{"formula": "CuAgBi", "sg": "P6₃mc, no. 186", "case": "constrained to the CuInBi lattice", "xc": "DFT-PBEsol", "lowest optical phonon at the zone centre (negative if imaginary) [cm⁻¹]": 23.51}
{"formula": "SrAl₂SnO₆", "sg": "R3, no. 146", "xc": "DFT-r2SCAN", "volume [Å³ per atom]": 11}
{"formula": "Ca6Mg2CuAg3", "sg": "I4mm", "xc": "DFT-PBEsol", "density of states within about 0.4 eV of the Fermi level [states/eV per atom]": 0.725, "highest zone-centre vibration of the computed cell [cm⁻¹]": 204.0, "energy of mixing from Ca3MgAg2 and Ca3MgCu2 in the P4/mmm structure [meV/atom]": 4.370}
{"formula": "YbCo2", "sg": "Fd-3m", "xc": "DFT-HSE06", "magnetic moment [μB per atom]": 1.0}
{"formula": "ZnCd₃SeTe₃", "sg": "R3m, no. 160", "xc": "r2SCAN+SOC", "remark": "doubtful: it includes the strain energy of another functional's geometry", "formation energy [eV per atom]": -0.6}
{"formula": "K₂NaCaF₆", "sg": "Fm3̄m, no. 225", "case": "pressurized to 6 GPa", "xc": "PET-MAD-S 1.6 (machine-learned potential)", "lowest optical phonon at the zone centre (negative if imaginary) [cm⁻¹]": -95.31}
{"formula": "Cd₂GeSiP₄", "sg": "I4̄, no. 82", "xc": "DFT-r2SCAN", "electron effective mass [electron masses]": 0.26}
{"formula": "Nb₂ZrTiN₄", "sg": "P3m1, no. 156", "case": "constrained to the Hf₂ZrTiN₄ lattice", "xc": "DFT-r2SCAN", "phonon-limited resistivity at 300 K [μΩ cm]": 64}
{"formula": "ScLiTe2", "sg": "R3m", "xc": "DFT-PBEsol", "lowest optical phonon at the zone centre (negative if imaginary) [cm⁻¹]": 77.82}
{"formula": "Ba₂IrCu", "sg": "R3m, no. 160", "case": "+1.5% (0001) biaxial strain, out-of-plane dimension fixed", "xc": "DFT-PBEsol", "remark": "without LO-TO splitting", "highest zone-center phonon [cm⁻¹]": 177}
{"formula": "HfPb₂GeO₈", "sg": "Cmm2, no. 35", "xc": "DFT-r2SCAN", "lowest optical phonon at the zone centre (negative if imaginary) [cm⁻¹]": 70.24, "mean lattice thermal conductivity at 300 K [W/(m K)]": 12.30, "mean lattice thermal conductivity at 300 K with a single isotope of each element [W/(m K)]": 12.35}
{"formula": "CdCuVO4", "sg": "Cm", "xc": "PET-OMat-S (machine-learned potential)", "shear modulus (Hill average) [GPa]": 29.69, "Young's modulus (Hill average) [GPa]": 81.96, "Poisson's ratio (Hill average)": 0.380, "longitudinal speed of sound in a polycrystal [km/s]": 5.207, "transverse speed of sound in a polycrystal [km/s]": 2.290, "elastic Debye temperature [K]": 334.4}
{"formula": "Au2Cu3AgIn2", "sg": "C222", "xc": "SevenNet-l3i5 (machine-learned potential)", "bulk modulus [GPa]": 107}
{"formula": "CrCo2Al", "sg": "Fm-3m", "xc": "DFT-HSE06", "density of states within about 0.2 eV of the Fermi level [states/eV per atom]": 0.292, "spin polarisation near the Fermi level [%]": 79.07, "largest spin moment on one atom [μB]": 1.201}
{"formula": "K2MgH3F", "sg": "Immm", "case": "-1% biaxial strain in the (001) plane", "xc": "DFT-PBEsol", "energy relative to the unstrained cell [meV/atom]": 0.704, "mean in-plane stress, positive in tension [GPa]": -0.751}
{"formula": "krypton", "sg": "Pm3̄n, no. 223", "xc": "HSE06+D3", "remark": "without LO-TO splitting", "highest zone-center phonon [cm⁻¹]": 55}
{"formula": "WAl", "sg": "Fd3̄m, no. 227", "xc": "DFT-PBEsol", "electron-phonon coupling constant λ": 0.271, "electrons' mean free path at 300 K [nm]": 11.26}
{"formula": "CuIn2SnBi", "sg": "P3m1", "case": "on the lattice of AuIn2SnBi", "xc": "DFT-PBEsol", "density of states within about 0.2 eV of the Fermi level [states/eV per atom]": 0.504}
{"formula": "Au₂NiGa", "sg": "P4/mmm, no. 123", "xc": "DFT-HSE06", "remark": "without LO-TO splitting", "highest zone-center phonon [cm⁻¹]": 199}
{"formula": "cubic zirconium trialuminide", "case": "pressurized to 3 GPa", "xc": "DFT-r2SCAN", "density of states within about 0.2 eV of the Fermi level [states/eV per atom]": 0.425, "mean Fermi velocity [10⁵ m/s]": 7.575}
{"formula": "TaGaF6", "sg": "Fm-3m", "xc": "r2SCAN+SOC", "volume [Å³ per atom]": 23}
{"formula": "Ca₂GeSe₃", "sg": "P3̄m1, no. 164", "case": "constrained to the Ca₂SnSe₃ lattice", "xc": "WC", "calculated smallest direct gap [eV]": 1.485}
{"formula": "half-Heusler ZrRuTe", "xc": "HSE12", "calculated smallest direct gap [eV]": 1.960}
{"formula": "chalcopyrite copper aluminum diselenide", "xc": "DFT-r2SCAN", "formation energy [eV per atom]": -0.8}
{"formula": "Nb4Rh4Ga2BiSb", "sg": "I-4", "xc": "DFT-PBEsol", "formation energy [eV per atom]": -0.4}
{"formula": "LiScSn₂O₆", "sg": "R3, no. 146", "case": "uniaxial strain ε = -2.4% along [0001]", "xc": "PET-OMat-S (machine-learned potential)", "lowest optical phonon at the zone centre (negative if imaginary) [cm⁻¹]": 157.7}
{"formula": "NaCu2PSeS3", "sg": "Cm", "xc": "DFT-PBEsol", "static dielectric constant": 10}
{"formula": "Cs₂MoF₅", "sg": "P4/mmm, no. 123", "case": "biaxially strained by +1.5% in the (001) plane", "xc": "DFT-PBEsol", "remark": "not the ground state", "volume [Å³ per atom]": 23}
{"formula": "ordered Sn₀.₅Si₀.₅O₂", "sg": "P4̄2₁m, no. 113", "xc": "DFT-r2SCAN", "volume [Å³ per atom]": 10}
{"formula": "Ca₂AlF₈", "sg": "C2/m, no. 12", "case": "+1.5% shear deformation between [100] and [010]", "xc": "MVS", "calculated band gap [eV]": 0.0}
{"formula": "lithium niobite (LiNbO₂)", "case": "uniaxial strain ε = +3% along [112̄0]", "xc": "DFT-PBEsol", "energy relative to the unstrained cell [meV/atom]": 9.799, "uniaxial stress, positive in tension [GPa]": 11.26}
{"formula": "Ga₃GeCN₃", "sg": "Pm, no. 6", "xc": "DFT (LDA)", "calculated smallest direct gap [eV]": 2.058}